- Pb₃Sb₈ [R3̄m, rhombohedral], wavelength: 633, thickness: 10: r2SCAN, from the optical spectrum conduction-electron plasma energy 2.49 eV
- CrHf₄N₅ [R3̄m, rhombohedral]: r2SCAN, from the optical spectrum conduction-electron plasma energy 6.77 eV
- SrMg₄Pd [Pmma, orthorhombic]: r2SCAN, from the optical spectrum conduction-electron plasma energy 4.78 eV
- ScZr₂In [I4/mmm, tetragonal], wavelength: 555, thickness: 200: PBEsol, from the optical spectrum conduction-electron plasma energy 4.02 eV
- full-Heusler Ni2HfSn [Fm-3m]: r2SCAN, from the optical spectrum conduction-electron plasma energy 4.14 eV
- La₄Pt₂Bi [Cmcm, orthorhombic]: r2SCAN+rVV10, from the optical spectrum conduction-electron plasma energy 2.09 eV
- SrLaTe₂ [P3̄m1, trigonal]: r2SCAN+rVV10, from the optical spectrum conduction-electron plasma energy 2.62 eV
- TiV₆Mo₅ [Cmmm, orthorhombic]: r2SCAN+rVV10, from the optical spectrum conduction-electron plasma energy 5.58 eV
- Er₄UC₄ [C2/m, monoclinic]: r2SCAN, from the optical spectrum conduction-electron plasma energy 1.39 eV
- LiSr₃Cd [Cmcm, orthorhombic]: r2SCAN+rVV10, from the optical spectrum conduction-electron plasma energy 3.16 eV
- lutetium disilicide [Cmcm, orthorhombic]: r2SCAN, from the optical spectrum conduction-electron plasma energy 5.47 eV
- ThCo₂Al₁₀ [Cmcm, orthorhombic]: r2SCAN, from the optical spectrum conduction-electron plasma energy 3.00 eV
- FeNi₈ [I4/mmm, tetragonal]: r2SCAN, from the optical spectrum conduction-electron plasma energy 6.50 eV
- NiMn2Te4 [Fd-3m]: r2SCAN, from the optical spectrum conduction-electron plasma energy 3.08 eV
- KCuMnSe₃ [P2₁/m, monoclinic]: r2SCAN, from the optical spectrum conduction-electron plasma energy 1.72 eV
- Ti₃Zn₂Al₂ [Cmmm, orthorhombic]: r2SCAN, from the optical spectrum conduction-electron plasma energy 2.41 eV
- Y₆CoBi₂ [Imm2, orthorhombic]: r2SCAN+rVV10, from the optical spectrum conduction-electron plasma energy 1.22 eV
- Nd₅CuBi₃ [P6₃/mcm, hexagonal]: r2SCAN, from the optical spectrum conduction-electron plasma energy 2.86 eV
- Sm₂MgGe₂ [P4/mbm, tetragonal]: r2SCAN, from the optical spectrum conduction-electron plasma energy 2.56 eV
- TiHg [P4/mmm]: r2SCAN, from the optical spectrum conduction-electron plasma energy 4.37 eV
- Hf₂AlC MAX phase: r2SCAN, from the optical spectrum conduction-electron plasma energy 4.31 eV
- ScZr₃N [Pm3̄m, cubic]: r2SCAN, from the optical spectrum conduction-electron plasma energy 3.41 eV
- Mn₂CoAl [Fm3̄m, cubic]: r2SCAN, from the optical spectrum conduction-electron plasma energy 5.67 eV
- Li₈Pb₃ [R3̄m, rhombohedral]: r2SCAN+rVV10, from the optical spectrum conduction-electron plasma energy 4.05 eV
- LiY4Al3 [I4/mmm]: r2SCAN, from the optical spectrum conduction-electron plasma energy 2.09 eV
- Sc₅Ga₂Bi [I4/mcm, tetragonal]: r2SCAN, from the optical spectrum conduction-electron plasma energy 1.98 eV
- Nd₃CuO [Cmcm, orthorhombic]: r2SCAN, from the optical spectrum conduction-electron plasma energy 2.96 eV
- BaPt6P2 [Pa-3]: r2SCAN, from the optical spectrum conduction-electron plasma energy 2.00 eV
- Sc₃ZrN₄ [Cmmm, orthorhombic], wavelength: 633, thickness: 10: r2SCAN, from the optical spectrum conduction-electron plasma energy 5.08 eV
- Nb₂Se [C2/m, monoclinic], wavelength: 555, thickness: 200: PBEsol, from the optical spectrum conduction-electron plasma energy 2.46 eV
- TiCuIn [P6₃/mmc, hexagonal]: r2SCAN, from the optical spectrum conduction-electron plasma energy 3.18 eV
- Mn₂FeAl₃ [P4/mmm, tetragonal]: r2SCAN, from the optical spectrum conduction-electron plasma energy 3.80 eV